Task: estimate the transition-state theory with Eckart tunneling on PBE0-D3(BJ)//ωB97X-D3(BJ) result for the reaction SiH3N(CH3)2(g) + SiH2Cl2(g) → SiH3SiHCl2(g) + HN(CH3)2(g) (remark: not checked against measurements).
Answer: log10 of the high-pressure-limit rate constant (cm³ molecule⁻¹ s⁻¹) at 100 °C -32.3, log10 of the high-pressure-limit rate constant (cm³ molecule⁻¹ s⁻¹) at 200 °C -28.6, log10 of the high-pressure-limit rate constant (cm³ molecule⁻¹ s⁻¹) at 300 °C -26.2 and log10 of the high-pressure-limit rate constant (cm³ molecule⁻¹ s⁻¹) at 400 °C -24.5

Q: What does rev-vdW-DF2 give for CH3CH(CH3)OH(ads) on Ir(111) (remark: this method missed its lab check)?
A: The binding energy to the surface (negative if bound) is -0.86 eV and the formation energy referenced to gas-phase CH4, H2O and H2 is 1.27 eV.

Task: estimate the transition-state theory on r2SCAN+rVV10 result for the reaction H2 → H* + H* on Mo native oxide, modeled as a-MoO3 with 4.1 OH/nm² (in-plane cell area 1.46 nm², pressure of the gas 10 Pa) (remark: this method missed its lab check on barriers; one patch of a glass that a learned potential made; the product can fall back, so it assumes a further step that takes 1 s; with estimated vibrations).
Answer: lg(r_net / s⁻¹) per site, competing pathways excluded, T = 150 °C -24.9, lg(r_net / s⁻¹) per site, competing pathways excluded, T = 250 °C -22.3, lg(r_net / s⁻¹) per site, competing pathways excluded, T = 350 °C -20.6 and lg(r_net / s⁻¹) per site, competing pathways excluded, T = 450 °C -19.4

Q: What does ωB97M-V//ωB97X-D3(BJ) give for the gas-phase dissociative electron attachment e⁻ + HfCp(OMe)2 → HfCp(OMe)⁻ + OCH3 (remark: not checked against measurements)?
A: The reaction threshold energy from thermochemistry at 0 K is 4.70 eV.

Task: estimate the r2SCAN+rVV10 result for CF2 adsorbed on bare Cu(100) (coverage 0.99 per nm², intact).
Answer: shortest C_ads–Cu_surf bond distance 1.98 angstrom and largest change in C-F bond length on adsorption 0.040 angstrom

Task: estimate the transition-state theory on rev-vdW-DF2//r2SCAN+rVV10 result for the reaction PHC(CH3)3* → PC(CH3)3* + H* (decomposition of an adsorbed fragment; the group's H moves to a surface Ge atom that is three or more bonds from its site, and its P atom bonds to a surface Ge atom that is two bonds from its site) at the two atoms of one dimer (Ge-PHC(CH3)3 and Ge-H) on Ge-terminated Si(001)-(2×1), clean apart from the reaction site, with Ge as the top atomic layer (surface supercell of 2.36 nm²) (remark: r2SCAN+rVV10 missed its lab check on barriers).
Answer: log10 of the rate constant in s⁻¹ at 400 °C 3.7, log10 of the rate constant in s⁻¹ at 600 °C 5.8, log10 of the rate constant in s⁻¹ at 800 °C 7.1 and log10 of the rate constant in s⁻¹ at 1000 °C 8.0

Task: estimate the RPBE//rev-vdW-DF2 result for NH3 adlayer on Al-terminated RuAl(100) (A = 1.07 nm²) (remark: not checked against measurements).
Answer: average chemisorption or physisorption energy per adsorbate at 0.9 per nm², negative if bound -0.57 eV and average chemisorption or physisorption energy per adsorbate at 3.7 per nm², negative if bound -0.45 eV

Task: estimate the r2SCAN with HSE06 band edges result for P on B's site in cubic BAs (F-43m) (remark: unreliable, as a larger cell changes the relaxation energy greatly).
Answer: mean phonon energy ħω for electron capture at q = +2 41 meV